{"compound": "In₂HSe₃I", "space_group": "Cm, #8", "system": "element: Se", "method": "r2SCAN, initial state alone", "site-averaged Se 3d5/2 BE (initial-state approximation) [eV]": 52.63, "site-to-site spread (max − min) of Se 3d5/2 binding energies in the initial-state approximation [eV]": 1.42}
{"compound": "Nb₄SiTe₄", "space_group": "Pbam, #55", "method": "DFT-r2SCAN", "ΔE_f [eV per atom]": -0.7}
{"compound": "KPd₂S₃", "space_group": "R-3m, #166", "method": "DFT-r2SCAN", "ΔE_f [eV per atom]": -0.7}
{"compound": "BaPdH₂", "space_group": "P4₂/mmc, #131", "method": "DFT-r2SCAN", "magnetic moment [μB/atom]": 0.0}
{"compound": "Mg₅CuAg₃", "space_group": "P-31m, #162", "method": "DFT-r2SCAN", "theoretical bandgap [eV]": 0.0}
{"compound": "SrPtH₄", "space_group": "Immm, #71", "method": "DFT-PBEsol", "ΔE_f [eV per atom]": -0.6}
{"compound": "RbLiZnO₂", "space_group": "I-4m2, #119", "method": "a thermal average over PBEsol's bands (fitted to HSE06's)", "electron conductivity effective mass (HSE06) [m_e]": 0.357}
{"compound": "BiF₄", "space_group": "I4/mmm, #139", "method": "r2SCAN+rVV10", "magnetic moment [μB/atom]": 0.0}
{"compound": "BaPdIn", "space_group": "P2₁3, #198", "method": "DFT-r2SCAN", "V/N [Å^3/atom]": 31}
{"compound": "MoRe₂Se₄", "space_group": "P-1, #2", "method": "r2SCAN+rVV10", "highest hole effective mass in any crystal direction [m_e]": 1.56, "VB1–VB2 splitting at the VBM [eV]": 0.19, "smallest splitting between the lowest and next conduction bands near the conduction band minimum [eV]": 0.17, "closest approach in energy of the top valence band to the next lower band around the VBM [eV]": 0.01}
{"compound": "PtGeS", "space_group": "Pmn2₁, #31", "method": "DFT-r2SCAN", "magnetic moment [μB/atom]": 0.0}
{"compound": "Lu₂PtI₂", "space_group": "R-3m, #166", "method": "HSE06 with spin-orbit coupling", "SOC-included electronic gap at the HSE06 level [eV]": 0.00, "E_inv (HSE06, negative for inverted bands) [eV]": 2.58}
{"compound": "Li₂ThN₂", "space_group": "P-3m1, #164", "system": "temperature: 300, carriers: holes, doping: 19", "method": "r2SCAN's bands with HSE06's correction to the gap (with spin-orbit coupling)", "theoretical SOC-corrected band gap [eV]": 3.19}
{"compound": "Cu₆S₅", "space_group": "R-3, #148", "method": "DFT-r2SCAN", "V/N [Å^3/atom]": 17}
{"compound": "wurtzite-kesterite copper zinc silicon selenide", "method": "HSE06, on the structure from r2SCAN+rVV10, of the electrons alone, at long wavelengths", "refractive index n (HSE06)": 2.658, "birefringence at the HSE06 level": 0.040}
{"compound": "MnRhZn₂", "space_group": "Fm-3m, #225", "method": "DFT-r2SCAN", "magnetic moment [μB/atom]": 0.0}
{"compound": "Sr2Mn2CuAs3", "space_group": "P63/mmc", "method": "DFT-r2SCAN", "m*_DOS,e [m_e]": 2.95, "electron effective mass in the lightest direction [m_e]": 0.78, "largest principal value of the conduction-band effective mass tensor [m_e]": 4.29, "vertical energy gap from the conduction band edge to the next band up [eV]": 0.06, "valence-band DOS effective mass [m_e]": 0.67, "hole effective mass in the lightest direction [m_e]": 0.25}
{"compound": "RuBe₂", "space_group": "Fd-3m, #227", "method": "DFT-r2SCAN", "max. atomic moment [μ_B]": 0.65, "magnetic polarization J [T]": 0.26, "absolute spin polarisation at the Fermi level [%]": 39, "lowest energy among non-FM spin configurations, referenced to FM [meV per magnetic atom]": 15}
{"compound": "Ba2PdSiC6", "space_group": "P-6m2", "method": "DFT-r2SCAN", "width of the energy window where the principal components of Re ε differ in sign [eV]": 0.10, "CIELAB chroma C*_ab": 10, "color coordinate L*": 73, "a* (+ red, − green)": 7, "CIE 1976 colour parameter b*": 7, "lowest of the three principal plasma energies [eV]": 1.32}
{"compound": "Na₅AgBi₂", "space_group": "P-6m2, #187", "method": "DFT-r2SCAN", "V/N [Å^3/atom]": 29}
{"compound": "NaI (sodium iodide)", "space_group": "P6₃/mmc, #194", "expt.": "NaI (Fm-3m): refractive index 1.85 (emission peak 415 nm)", "method": "r2SCAN, of the electrons alone, at long wavelengths", "optical anisotropy Δn": 0.061, "refraction index": 1.642}
{"compound": "scheelite-type lanthanum orthoarsenate", "method": "DFT-r2SCAN", "high-frequency relative permittivity": 3.73, "min ω_opt(Γ) [cm-1]": 112, "highest phonon frequency at Γ with the non-analytical term correction [cm-1]": 882}
{"compound": "LiMgCdIn", "space_group": "F-43m, #216", "method": "DFT-r2SCAN", "width of the energy window where the principal components of Re ε differ in sign [eV]": 0.00, "CIELAB chroma C*_ab": 11, "color coordinate L*": 95, "a* (+ red, − green)": -4, "CIE 1976 colour parameter b*": 10, "lowest of the three principal plasma energies [eV]": 7.65}
{"compound": "BiICl₂", "space_group": "Pnma, #62", "method": "r2SCAN+D3", "magnetic moment [μB/atom]": 0.0}
{"compound": "Pd₆As", "space_group": "P4/mmm, #123", "method": "DFT-r2SCAN", "V/N [Å^3/atom]": 16}
{"compound": "K2Nb2Si3O12", "space_group": "P213", "system": "compare: mixture", "method": "DFT (LDA)", "V_LDA [Å^3/atom]": 13.45, "LDA-calculated formation enthalpy ΔH_f at 0 K [eV per atom]": -2.990}
{"compound": "ScRu₂Zn", "space_group": "Fm-3m, #225", "method": "DFT-PBEsol", "density [g/cc]": 8.99, "DOS(E_F) [per eV per atom]": 0.92}
{"compound": "YbCuSb₂", "space_group": "P4/nmm, #129", "method": "DFT-r2SCAN", "ΔE_f [eV per atom]": -0.6}
{"compound": "LuTiO₃Cl", "space_group": "C2/m, #12", "method": "DFT-r2SCAN", "maximum zone-center phonon frequency without the nonanalytic correction [cm-1]": 763, "phonon frequency ω of the strongest Raman-active mode with 120 < ω < 400 cm⁻¹ [cm-1]": 134, "absolute Raman efficiency of the dominant line in the 120–400 cm⁻¹ window [10⁻⁹ per cm and steradian]": 669.0, "total Raman dS/dΩ (non-LO modes, 120–400 cm⁻¹) [10⁻⁹ per cm and steradian]": 1413.7, "Raman peak area ratio A(strongest, 120–400 cm⁻¹)/A(total above 50 cm⁻¹) for non-LO modes [%]": 34}
{"compound": "Cs₂PoI₆", "space_group": "Fm-3m, #225", "method": "G₀W₀@r2SCAN (with r2SCAN's spin-orbit coupling added)", "theoretical direct bandgap E_g,dir (G0W0 with SOC) [eV]": 2.33, "theoretical energy of the minimum direct gap above E_g in G₀W₀ with SO coupling [eV]": 0.10}
{"compound": "PtAlGe", "space_group": "F-43m, #216", "method": "r2SCAN, for the best-conducting or the mean polarisation", "lowest plasmon resonance energy (max-conductivity or avg. polarization) [eV]": 16.99}
{"compound": "simmonsite (Na₂LiAlF₆)", "method": "r2SCAN, of the electrons alone, at long wavelengths", "optical anisotropy Δn": 0.001, "refraction index": 1.381}